crystal & space group & theory & mean atomic volume [Å3/atom] \\
\hline
Ga4B2N4AsP & Cm & GGA-PBEsol & 11.8 \\
Cu2Ag2Ru3 & P-1 & HSE & 14.3 \\
SnGeSe4 & P21/m & HSE06+D3 & 24.9 \\
Cu2ZnGeS2Te2 & P1 & HSE & 22.8 \\
Au3TiMg2 & P4/mmm & r²SCAN & 17.3 \\
HfSb & P213 & mBEEF & 21.3 \\
Sn2ZrSe3Te3 & Cm & r2SCAN+D3(BJ) & 28.7 \\
ThKRb3Se4 & P1 & r²SCAN & 39.8 \\